Relaxed structures from a DFT study of amorphous Co50Mo50; melt-quenched, begun with parallel moments

They can include metastable forms, forms that only their symmetry keeps from distorting, and reference structures, such as a clean host or a free molecule. Many lattices were held, and may come from another functional. Learned potentials proposed many of the starting structures, and made any amorphous part.

A cell of the glass (70 Co and 70 Mo atoms, net moment 1 μB), relaxed in PBEsol with its volume free:
140
Lattice="12.1358 0 0 0 12.1358 0 0 0 12.1358" pbc="T T T"
Co 1.969 4.873 0.026
Mo 4.278 3.947 0.051
Co 0.432 9.549 0.073
Mo 2.525 11.158 0.142
Co 3.47 1.526 0.199
Mo 7.615 8.546 0.214
Mo 5.143 9.83 0.197
Mo 8.593 1.594 0.258
Co 6.991 4.06 0.329
Co 2.717 8.71 0.271
Co 6.948 11.501 0.266
Mo 6.014 1.866 0.402
Co 3.78 6.509 0.542
Co 9.802 7.278 0.632
Mo 0.931 6.993 0.747
Mo 0.098 3.845 0.997
Mo 9.435 4.049 1.089
Co 10.925 1.672 1.176
Co 12.121 11.599 1.207
Co 4.849 0.016 1.515
Mo 9.115 11.23 1.493
Co 7.779 6.071 1.569
Co 2.389 2.916 1.919
Co 5.446 5.156 1.987
Mo 5.568 7.723 1.99
Mo 11.095 9.147 2.193
Co 3.786 10.073 2.153
Mo 2.327 0.206 2.257
Mo 2.982 5.243 2.309
Mo 11.051 6.183 2.263
Co 1.346 9.828 2.331
Mo 6.497 10.2 2.464
Mo 7.165 0.572 2.55
Mo 2.83 7.856 2.626
Mo 4.657 2.4 2.662
Mo 7.444 3.629 2.679
Mo 8.478 8.117 2.654
Co 9.29 1.661 2.81
Mo 0.423 1.868 2.96
Co 0.917 4.545 3.179
Mo 10.94 11.862 3.284
Mo 10.68 3.606 3.414
Co 0.636 7.416 3.484
Co 6.802 6.284 3.704
Mo 9.092 5.517 3.875
Mo 4.701 11.961 3.974
Co 4.302 9.183 4.131
Co 3.094 3.869 4.198
Co 5.646 4.108 4.21
Mo 4.398 6.453 4.21
Co 10.453 7.717 4.242
Mo 9.068 10.109 4.242
Co 2.672 1.483 4.27
Co 6.483 1.818 4.343
Co 2.515 10.941 4.271
Mo 12.071 9.707 4.554
Co 8.623 0.47 4.691
Mo 6.403 8.54 4.666
Co 10.714 1.647 4.842
Co 8.632 2.958 4.806
Co 11.627 5.607 4.758
Co 6.84 11.015 4.803
Mo 0.817 0.2 5.337
Mo 0.684 3.246 5.304
Mo 1.99 6.074 5.295
Co 8.389 7.606 5.371
Mo 2.149 8.819 5.403
Mo 4.426 2.311 5.687
Co 7.542 5.118 5.697
Co 10.729 11.568 5.819
Co 12.049 7.602 5.962
Co 10.586 3.78 6.094
Co 3.321 0.011 6.211
Co 6.738 3.053 6.23
Mo 4.716 10.318 6.244
Mo 4.752 5.024 6.277
Mo 6.402 0.476 6.483
Co 2.644 4.043 6.503
Mo 9.955 6.133 6.508
Mo 10.036 9.155 6.468
Mo 4.114 7.705 6.635
Co 8.595 11.233 6.585
Co 2.067 1.836 6.725
Mo 9.122 1.556 6.847
Mo 6.715 6.892 7.025
Mo 7.143 9.498 7.046
Co 11.638 1.604 7.079
Mo 0.286 5.361 7.282
Mo 0.2 9.91 7.339
Co 1.537 7.709 7.619
Mo 8.643 4.047 7.707
Co 1.149 0.089 7.879
Co 4.179 1.458 7.939
Mo 2.658 10.145 7.878
Co 6.353 4.548 7.962
Co 2.818 5.771 7.965
Co 8.759 7.563 8.059
Mo 1.336 3.318 8.404
Mo 10.594 11.692 8.357
Mo 6.608 2.248 8.549
Mo 11.295 7.685 8.497
Co 5.185 9.091 8.504
Co 10.897 3.437 8.636
Co 7.756 11.993 8.572
Mo 4.042 3.694 8.655
Mo 5.266 11.662 8.657
Mo 5.151 6.375 8.978
Co 3.286 7.829 9.049
Mo 8.907 9.842 9.064
Co 7.655 5.854 9.369
Mo 9.289 1.537 9.47
Mo 10.282 5.573 9.478
Mo 0.028 1.528 9.677
Mo 2.848 0.772 9.827
Mo 1.159 6.049 9.916
Mo 6.932 8.185 9.886
Co 11.223 9.699 9.942
Mo 0.919 11.176 10.089
Mo 1.348 8.59 10.156
Mo 3.691 10.098 10.181
Co 6.609 10.526 10.236
Co 5.898 4.263 10.253
Co 4.819 2.114 10.357
Co 3.469 5.523 10.394
Co 9.317 7.745 10.354
Co 6.977 0.972 10.521
Mo 8.342 3.674 10.455
Co 2.552 3.105 10.647
Co 0.339 3.93 10.576
Co 8.707 11.524 10.848
Co 4.513 7.876 10.983
Co 11.51 7.564 11.115
Co 10.579 2.898 11.241
Co 4.833 12.047 11.208
Mo 10.881 0.152 11.372
Co 8.541 5.827 11.519
Mo 6.083 6.19 11.736
Co 10.999 5.387 11.83
Mo 10.062 9.556 11.987
Mo 1.054 1.52 12.131

A cell of the glass (70 Co and 70 Mo atoms, net moment 4.8 μB), relaxed in PBEsol with its volume free:
140
Lattice="12.1165 0 0 0 12.1165 0 0 0 12.1165" pbc="T T T"
Co 11.995 6.749 0.007
Mo 6.25 5.488 0.086
Co 7.204 7.883 0.139
Co 4.082 4.015 0.203
Mo 3.899 7.442 0.176
Mo 9.696 7.994 0.216
Co 4.178 11.678 0.282
Co 10.132 10.39 0.388
Co 8.321 12.07 0.395
Co 0.233 11.216 0.549
Co 8.164 4.067 0.639
Mo 2.077 5.406 0.706
Mo 0.359 1.537 0.844
Mo 6.047 0.973 1.19
Mo 3.356 1.763 1.236
Co 6.265 10.553 1.175
Mo 1.501 8.044 1.449
Co 8.617 6.153 1.48
Mo 3.937 9.702 1.655
Mo 10.299 0.464 1.765
Co 8.198 1.978 1.788
Mo 5.849 3.449 1.831
Co 4.502 5.711 1.756
Mo 8.329 9.6 1.765
Co 2.241 11.577 1.822
Mo 0.658 3.79 1.928
Mo 11.174 6.436 2.124
Mo 5.861 7.831 2.085
Mo 11.674 9.436 2.109
Mo 10.257 3.701 2.205
Co 7.59 11.861 2.829
Co 3.513 7.601 2.854
Mo 4.716 11.786 2.946
Co 1.872 1.642 3.041
Mo 3.388 3.81 2.981
Co 6.65 5.625 3.025
Co 7.944 7.593 3.152
Mo 7.94 3.711 3.436
Mo 1.916 5.903 3.388
Mo 0.35 11.794 3.375
Co 10.036 8.283 3.476
Mo 9.784 10.849 3.576
Co 11.617 2.043 3.654
Mo 1.993 9.5 3.739
Co 9.308 5.848 3.798
Mo 6.307 1.488 3.852
Co 0.276 7.608 3.875
Co 4.471 5.744 4.023
Co 4.725 9.289 3.98
Mo 9.268 1.421 4.12
Co 11.592 5.201 4.087
Mo 7.144 9.746 4.181
Co 2.777 11.792 4.283
Co 6.133 7.398 4.532
Mo 1.206 3.563 4.708
Co 11.664 9.682 4.704
Co 9.953 3.66 4.773
Mo 3.6 2.027 4.861
Mo 5.635 3.826 5.03
Co 1.118 1.147 5.295
Mo 3.309 7.356 5.33
Co 8.013 11.881 5.327
Co 8.346 7.676 5.456
Mo 5.379 11.351 5.464
Mo 7.849 5.275 5.691
Co 0.947 6.142 5.687
Mo 10.722 7.455 5.658
Co 9.474 9.732 5.666
Co 7.74 2.554 5.755
Co 3.29 9.95 5.798
Mo 10.857 11.97 5.76
Co 1.124 10.976 5.872
Mo 3.165 4.718 6.075
Co 5.411 5.951 6.146
Co 5.739 1.535 6.31
Mo 11.416 2.473 6.339
Mo 1.179 8.475 6.307
Co 5.181 8.562 6.306
Co 10.67 5.141 6.362
Mo 3.245 0.321 6.694
Mo 7.217 9.498 6.809
Co 2.013 2.591 7.009
Co 9.156 1.163 7.18
Mo 9.117 3.547 7.424
Mo 0.579 4.566 7.411
Co 6.986 7.152 7.373
Co 7.001 0.005 7.451
Mo 11.509 9.778 7.453
Co 6.677 4.28 7.622
Co 4.781 10.502 7.649
Mo 0.566 0.559 7.701
Mo 4.483 2.949 7.688
Co 9.418 8.382 7.744
Co 3.37 8.453 7.651
Mo 9.083 10.916 7.727
Co 11.636 6.873 7.844
Mo 9.059 6.058 8.073
Mo 2.139 6.439 8.09
Mo 2.188 10.51 8.116
Mo 4.701 6.131 8.329
Co 4.96 0.555 8.558
Co 5.553 8.559 8.693
Mo 6.798 2.057 8.817
Co 10.767 12.006 8.832
Co 2.83 4.048 8.869
Co 0.675 2.996 9.101
Mo 2.494 1.239 9.211
Mo 10.42 2.276 9.228
Co 10.811 4.736 9.154
Mo 6.72 10.546 9.228
Mo 0.879 8.548 9.254
Co 6.966 5.829 9.353
Mo 7.882 8.13 9.736
Mo 8.528 0.58 9.919
Mo 10.688 7.268 10.023
Co 3.549 8.452 9.962
Mo 10.054 9.796 10.018
Mo 3.857 11.027 9.999
Mo 8.251 3.898 10.064
Mo 5.301 4.133 10.077
Mo 0.515 10.993 10.122
Mo 0.801 5.402 10.21
Co 0.274 1.207 10.448
Co 5.476 7.137 10.539
Co 3.387 5.686 10.568
Mo 4.458 1.772 10.79
Co 8.457 6.134 11.122
Co 1.798 7.437 11.129
Mo 6.264 11.95 11.074
Co 10.555 0.064 11.248
Mo 2.074 3.122 11.246
Co 11.703 3.339 11.19
Co 5.348 9.403 11.382
Co 7.947 10.02 11.407
Co 7.001 2.363 11.499
Co 2.182 0.368 11.601
Co 11.982 9.02 11.634
Mo 2.328 9.913 11.758
Mo 9.577 2.205 11.92
Mo 10.402 5.044 11.898

A cell of the glass (70 Co and 70 Mo atoms, net moment 5.2 μB), relaxed in PBEsol with its volume free:
140
Lattice="12.1116 0 0 0 12.1116 0 0 0 12.1116" pbc="T T T"
Co 0.706 4.116 0.091
Mo 3.381 4.848 0.102
Co 0.552 1.696 0.428
Co 2.563 0.338 0.533
Co 10.484 4.669 0.47
Co 9.836 10.794 0.473
Mo 4.514 10.916 0.52
Mo 0.357 10.846 0.613
Mo 4.475 2.204 0.764
Co 5.277 6.501 0.759
Co 1.207 8.389 0.852
Mo 9.547 6.93 0.972
Co 8.328 0.496 1.24
Co 7.233 7.807 1.437
Co 10.813 0.852 1.49
Co 11.077 8.918 1.501
Co 5.943 0.424 1.621
Mo 0.077 6.288 1.576
Mo 7.117 10.315 1.606
Co 4.998 8.71 1.718
Mo 7.287 5.257 1.798
Mo 2.749 9.928 1.898
Co 3.182 6.996 1.986
Mo 2.346 2.64 2.051
Mo 6.851 2.767 2.155
Mo 11.798 3.365 2.19
Mo 9.294 2.771 2.333
Mo 4.382 4.597 2.414
Co 9.019 9.047 2.425
Mo 1.079 0.336 2.602
Co 3.671 0.339 2.565
Co 9.976 5.179 2.705
Co 1.839 4.944 2.82
Mo 10.518 11.108 2.805
Co 5.031 10.649 3.137
Mo 5.558 6.735 3.229
Mo 0.6 9.628 3.217
Co 8.405 6.887 3.308
Mo 10.813 7.546 3.568
Co 11.208 1.505 3.701
Mo 4.806 2.019 3.767
Mo 1.531 7.314 3.75
Mo 6.734 0.173 3.853
Mo 6.793 8.78 3.887
Co 8.127 4.635 4.014
Co 11.886 5.337 4.017
Co 8.387 10.663 3.964
Mo 3.856 8.678 4.071
Co 2.567 10.958 4.115
Co 5.841 4.354 4.26
Co 2.492 1.224 4.477
Mo 0.927 3.043 4.566
Co 3.287 3.671 4.564
Mo 9.43 0.601 4.818
Mo 10.131 3.513 4.781
Mo 7.411 2.435 4.902
Co 3.966 5.898 4.912
Mo 10.745 9.951 5.002
Co 8.928 8.376 5.085
Mo 0.266 11.98 5.136
Co 4.387 12.007 5.053
Co 9.802 5.981 5.16
Co 1.707 5.405 5.321
Mo 7.243 6.473 5.446
Co 1.492 9.388 5.493
Co 5.891 10.256 5.451
Co 4.066 2.047 6.102
Co 2.603 7.46 6.125
Mo 12.048 7.431 6.153
Mo 5.11 7.672 6.17
Co 11.4 1.888 6.25
Mo 11.792 4.702 6.436
Mo 8.229 10.753 6.366
Co 2.209 11.602 6.37
Mo 6.15 0.753 6.463
Co 1.736 1.836 6.613
Mo 5.331 4.223 6.584
Mo 8.051 4.359 6.611
Co 9.066 1.897 6.698
Mo 3.851 9.872 6.677
Co 10.463 11.808 6.924
Mo 2.655 3.975 7.125
Co 10.026 9.1 7.137
Mo 7.408 8.533 7.244
Mo 0.231 10.08 7.325
Mo 9.327 6.656 7.453
Co 3.891 6.075 7.62
Co 7.085 2.527 7.706
Co 5.957 10.819 7.719
Co 10.026 3.738 7.809
Co 1.472 6.104 7.768
Mo 3.773 0.372 7.958
Co 6.378 6.018 7.956
Co 0.338 3.15 8.107
Co 8.277 0.236 8.164
Mo 0.554 0.514 8.18
Co 4.776 2.516 8.291
Mo 2.392 8.404 8.375
Co 11.373 5.585 8.601
Co 2.279 10.75 8.6
Mo 11.651 7.907 8.738
Mo 10.398 1.476 8.791
Mo 5.036 8.118 8.892
Co 2.398 2.273 8.993
Co 8.432 4.957 9.116
Mo 10.113 10.668 9.084
Co 9.257 8.499 9.236
Mo 6.341 0.811 9.377
Mo 7.38 10.103 9.441
Co 7.298 7.356 9.577
Co 8.419 2.512 9.701
Mo 6.396 3.959 9.669
Mo 3.909 4.187 9.77
Co 3.024 6.528 9.8
Co 0.314 10.223 9.819
Mo 4.611 10.471 9.808
Mo 1.395 4.674 9.871
Mo 10.724 3.978 10.157
Co 0.29 2.344 10.337
Mo 1.742 0.309 10.466
Co 5.285 6.193 10.456
Mo 9.561 6.53 10.473
Co 1.266 7.97 10.5
Mo 4.223 1.023 10.576
Mo 8.67 0.065 10.776
Mo 11.344 0.089 10.909
Co 11.77 6.131 11.103
Mo 2.385 10.105 11.16
Mo 11.206 8.729 11.287
Co 2.453 2.665 11.412
Mo 6.047 8.674 11.479
Co 6.503 11.382 11.497
Mo 8.547 9.034 11.641
Mo 8.326 4.142 11.725
Co 7.338 6.338 11.653
Mo 6.87 1.844 11.762
Mo 9.981 2.131 11.812
Mo 3.582 7.983 11.762
Co 1.753 6.346 12.017
Co 5.782 4.243 12.107

A cell of the glass (70 Co and 70 Mo atoms, net moment 4.1 μB), relaxed in PBEsol with its volume free:
140
Lattice="12.1221 0 0 0 12.1221 0 0 0 12.1221" pbc="T T T"
Co 0.707 4.119 0.091
Mo 3.385 4.852 0.101
Co 0.552 1.697 0.429
Co 2.567 0.338 0.535
Co 10.493 4.672 0.471
Co 9.844 10.804 0.474
Mo 4.518 10.926 0.52
Mo 0.357 10.856 0.614
Mo 4.478 2.206 0.764
Co 5.282 6.507 0.76
Co 1.208 8.396 0.853
Mo 9.556 6.935 0.973
Co 8.336 0.496 1.241
Co 7.239 7.814 1.439
Co 10.823 0.853 1.49
Co 11.087 8.925 1.502
Co 5.949 0.424 1.622
Mo 0.078 6.293 1.578
Mo 7.124 10.324 1.608
Co 5.002 8.718 1.72
Mo 7.293 5.262 1.8
Mo 2.751 9.937 1.9
Co 3.185 7.003 1.988
Mo 2.348 2.642 2.053
Mo 6.858 2.77 2.158
Mo 11.808 3.369 2.192
Mo 9.301 2.774 2.335
Mo 4.386 4.6 2.416
Co 9.027 9.054 2.428
Mo 1.08 0.337 2.603
Co 3.674 0.339 2.566
Co 9.985 5.183 2.706
Co 1.841 4.948 2.823
Mo 10.527 11.118 2.808
Co 5.036 10.658 3.14
Mo 5.563 6.742 3.232
Mo 0.601 9.637 3.219
Co 8.412 6.894 3.311
Mo 10.822 7.553 3.572
Co 11.218 1.506 3.703
Mo 4.811 2.022 3.771
Mo 1.532 7.321 3.754
Mo 6.741 0.173 3.857
Mo 6.798 8.788 3.89
Co 8.133 4.638 4.018
Co 11.896 5.341 4.02
Co 8.395 10.672 3.968
Mo 3.859 8.686 4.075
Co 2.568 10.968 4.118
Co 5.846 4.359 4.263
Co 2.494 1.225 4.481
Mo 0.927 3.046 4.57
Co 3.29 3.675 4.569
Mo 9.437 0.602 4.822
Mo 10.14 3.516 4.785
Mo 7.416 2.437 4.906
Co 3.969 5.904 4.917
Mo 10.755 9.96 5.007
Co 8.936 8.383 5.091
Mo 0.268 11.99 5.141
Co 4.391 12.017 5.057
Co 9.81 5.986 5.165
Co 1.708 5.409 5.325
Mo 7.249 6.479 5.451
Co 1.493 9.396 5.498
Co 5.896 10.265 5.455
Co 4.069 2.048 6.108
Co 2.604 7.467 6.13
Mo 12.059 7.438 6.158
Mo 5.115 7.679 6.175
Co 11.409 1.89 6.255
Mo 11.802 4.707 6.441
Mo 8.236 10.763 6.371
Co 2.21 11.613 6.375
Mo 6.155 0.754 6.468
Co 1.737 1.837 6.619
Mo 5.336 4.227 6.59
Mo 8.058 4.363 6.617
Co 9.075 1.899 6.703
Mo 3.855 9.881 6.683
Co 10.472 11.818 6.929
Mo 2.657 3.978 7.131
Co 10.035 9.107 7.142
Mo 7.414 8.541 7.25
Mo 0.231 10.089 7.331
Mo 9.335 6.662 7.46
Co 3.895 6.08 7.627
Co 7.091 2.529 7.713
Co 5.962 10.828 7.727
Co 10.034 3.741 7.815
Co 1.473 6.11 7.775
Mo 3.777 0.373 7.966
Co 6.383 6.023 7.963
Co 0.338 3.152 8.115
Co 8.284 0.236 8.171
Mo 0.554 0.515 8.187
Co 4.78 2.518 8.298
Mo 2.394 8.411 8.382
Co 11.383 5.591 8.608
Co 2.282 10.758 8.608
Mo 11.661 7.914 8.746
Mo 10.408 1.477 8.799
Mo 5.041 8.126 8.9
Co 2.4 2.275 9.001
Co 8.44 4.961 9.124
Mo 10.123 10.678 9.093
Co 9.265 8.506 9.244
Mo 6.345 0.811 9.386
Mo 7.386 10.113 9.449
Co 7.305 7.363 9.585
Co 8.427 2.515 9.71
Mo 6.401 3.962 9.677
Mo 3.913 4.189 9.778
Co 3.026 6.534 9.807
Co 0.313 10.231 9.828
Mo 4.616 10.481 9.817
Mo 1.396 4.677 9.88
Mo 10.734 3.981 10.167
Co 0.289 2.346 10.345
Mo 1.745 0.309 10.475
Co 5.29 6.199 10.466
Mo 9.569 6.537 10.482
Co 1.267 7.977 10.51
Mo 4.228 1.025 10.585
Mo 8.679 0.066 10.785
Mo 11.354 0.088 10.918
Co 11.78 6.136 11.113
Mo 2.388 10.113 11.17
Mo 11.216 8.737 11.296
Co 2.456 2.668 11.421
Mo 6.052 8.681 11.489
Co 6.509 11.392 11.507
Mo 8.334 4.146 11.735
Co 7.344 6.344 11.663
Mo 8.555 9.042 11.651
Mo 6.876 1.846 11.772
Mo 9.991 2.134 11.821
Mo 3.586 7.99 11.772
Co 1.753 6.351 12.027
Co 5.787 4.246 12.118
